Calculated properties

formula  space group  system  theory  result
RhSnY₂  P2₁/m, monoclinic  (010) surface plane, 3.9 Å film  TM  electronic density of states near the Fermi level (within about 0.2 eV) 0.844 states/eV per atom
AgCl₅K₄  I4, tetragonal  (100) surface plane, 9.5 Å film  N12-SX  computed bandgap energy 4.28 eV